DFT results

Compound & System & Functional & Remark & Result \\
\hline
BCl$_{3}$ on an aminated monoclinic HfO$_{2}$(001) slab with 3.8 bridging NH$_{2}$ and 3.8 bridging OH per nm² & associative (non-dissociative) adsorption at 0.95 nm⁻² & rev-vdW-DF2//r2SCAN+rVV10 & not checked against measurements; the surface is metastable, as it has a lower form & adsorption energy, defined as E(adsorbate/surface) − E(surface) − E(free adsorbate) -1.38 eV \\
bis(1-dimethylamino-2-propoxo)copper adsorbed on α-cristobalite SiO2(101) with 4.9 single silanols per nm² & associative (non-dissociative) adsorption at 0.61 nm⁻² & RPBE-D3//r2SCAN+rVV10 & the same calculation in r2SCAN+rVV10 missed its lab check & adsorption energy, defined as E(adsorbate/surface) − E(surface) − E(free adsorbate) -1.77 eV \\
HBr adsorbed on F-terminated Si(100)-(2×1) with one F per dimer atom & associative (non-dissociative) adsorption at 0.85 nm⁻² & ωB97M-V//r2SCAN+rVV10 & not checked against measurements & adsorption energy, defined as E(adsorbate/surface) − E(surface) − E(free adsorbate) -0.23 eV \\
AlMe2Cl adsorbed on Ru(0001), with a quarter layer of O in hcp hollows (2×2) & associative (non-dissociative) adsorption at 0.99 nm⁻² & r2SCAN+rVV10 & not checked against measurements; counts from the monomer, though the vapour can be largely dimers & adsorption energy, defined as E(adsorbate/surface) − E(surface) − E(free adsorbate) -2.34 eV \\
Cl2 adsorbed on bare α-Al2O3(0001) & coverage 0.73 per nm², intact & r2SCAN+rVV10 & not checked against measurements; at best metastable, as a reacted form is lower in r2SCAN+rVV10 & adsorption energy, defined as E(adsorbate/surface) − E(surface) − E(free adsorbate) -0.67 eV \\
CF$_{2}$ adsorbed on the bare (110) facet of Mo & associative (non-dissociative) adsorption at 0.89 nm⁻² & RPA@PBEsol//r2SCAN+rVV10 & not checked against measurements; at best metastable, as a reacted form is lower in r2SCAN+rVV10 & adsorption energy, defined as E(adsorbate/surface) − E(surface) − E(free adsorbate) -2.02 eV \\
CH$_{3}$OH on Si-terminated NbSi$_{2}$(10$\bar{1}$2) & - & rev-vdW-DF2 & this method missed its lab check & energy of adsorption (negative = exothermic) -0.61 eV; formation energy referenced to gas-phase CH$_{4}$, H$_{2}$O and H$_{2}$ 0.56 eV \\
thiophene adsorbed on bare TiN(100) & associative (non-dissociative) adsorption at 0.86 nm⁻² & vdW-DF2 & the same calculation in r2SCAN+rVV10 missed its lab check & adsorption energy, defined as E(adsorbate/surface) − E(surface) − E(free adsorbate) -0.57 eV \\
HNEt2 adsorbed on bare Ge(100), with buckled dimers (p(2×2)) & associative (non-dissociative) adsorption at 0.78 nm⁻² & RPBE-D3//r2SCAN+rVV10 & the same calculation in r2SCAN+rVV10 missed its lab check & adsorption energy, defined as E(adsorbate/surface) − E(surface) − E(free adsorbate) -1.20 eV \\
SiCl$_{4}$ adsorbed on GaN(0001) with NH$_{2}$ on 3/4 of the top Ga atoms and NH$_{3}$ on the remaining 1/4 & associative (non-dissociative) adsorption at 0.95 nm⁻² & RPA+rSE@PBEsol//r2SCAN+rVV10 & not checked against measurements; the slab has an unscreened polarization field; at best metastable, as a reacted form is lower in r2SCAN+rVV10 & adsorption energy, defined as E(adsorbate/surface) − E(surface) − E(free adsorbate) -0.36 eV \\